First-principles data

Q: What does DFT (r2SCAN) give for a Sb dopant on a Cd site (Sb_Cd) (next to 4 Se) in Cd3Se2Te (P6_3mc, No. 186) (site fraction 1/18) (remark: doubtful: the moment doesn't fit the electron count, so bands are partly filled on this k-mesh)?
A: The total spin moment ms of the cell is 0.778 μB and the maximum spin magnetic moment on a single atom is 0.207 μB.

Task: estimate the DFT-PBEsol result for a C dopant on a N site (C_N) in a sheet of boron nitride (BN) (C doping level: 25%).
Answer: total spin moment ms of the cell 1 μB and maximum spin magnetic moment on a single atom 0.452 μB

Q: What does DFT (r2SCAN) give for the neutral P vacancy (V_P) (site 2 of 2) in ordered InP0.6As0.4 (Cm, No. 8) (30 atoms per supercell) (remark: doubtful: the moment doesn't fit the electron count, so bands are partly filled on this k-mesh)?
A: The total spin moment ms of the cell is 0.681 μB and the maximum spin magnetic moment on a single atom is 0.126 μB.

Task: estimate the DFT-PBEsol result for a neutral Al-on-P antisite (Al_P) (next to 3 Al and 1 In) in Al4InP3As2 (R3m, No. 160) (40 atoms per supercell) (remark: doubtful).
Answer: total spin moment ms of the cell 0.220 μB and maximum spin magnetic moment on a single atom 0.019 μB

Task: estimate the WC result for As substituting for Zn in Mg2ZnSSe2 (I-4m2) (11.1% As).
Answer: total spin moment ms of the cell 0.923 μB and maximum spin magnetic moment on a single atom 0.505 μB

Task: estimate the SCAN result for an In dopant on a Si site (In_Si) in CdNa2SiO4 (C222_1, No. 20) (site fraction 1/4).
Answer: total spin moment ms of the cell 1 μB and maximum spin magnetic moment on a single atom 0.197 μB

Task: estimate the DFT (r2SCAN) result for a neutral Ga-on-P antisite (Ga_P) (next to 3 Al and 1 Ga) in ordered Ga0.5Al0.5P (R3m, No. 160) (28 atoms per supercell).
Answer: total spin moment ms of the cell 2 μB and maximum spin magnetic moment on a single atom 0.286 μB

Task: estimate the PBE+D3(BJ) result for a Sb dopant on a Se site (Sb_Se) in VWS2Se2 (P-6m2, No. 187) (site fraction 1/8) (remark: doubtful).
Answer: total spin moment ms of the cell 1.929 μB